Simulation summary

C interstitial near SiO2 on polar-face 4H-SiC, Δz = 0.5 Å into 4H-SiC from interface 1 (SiO2 on the (0001) Si face), bonded to 2 C + 1 Si when q = +2 and to 1 C + 3 Si when q = -2 | HSE06 (remark: one site in one model; shallow levels aren't counted; a lower state of another sort isn't counted) | q(EF = E_VBM), 4H-SiC 2 e | stable charge state at the CBM of 4H-SiC -1 e